Task: estimate the DFT (PBEsol) result for Ba5Mg(100) surface (space group C2/m, #12) (13.6 Å thick film).
Answer: density of states within about 0.2 eV of the Fermi energy 1.642 states/eV per atom

Q: What does DFT (PBEsol) give for Ag2Al (space group C2/m, #12)?
A: The density of states within about 0.2 eV of the Fermi energy is 0.279 states/eV per atom.

Q: What does DFT-LDA give for Cu2NiSc3(010) surface (space group Cmmm, #65) (13.4 Å thick film)?
A: The density of states within about 0.2 eV of the Fermi energy is 0.861 states/eV per atom.

Q: What does r2SCAN meta-GGA give for the (001) surface of Sc2Zr2N3 (space group C2/m) (16.3 Å film)?
A: The density of states within about 0.2 eV of the Fermi energy is 0.481 states/eV per atom.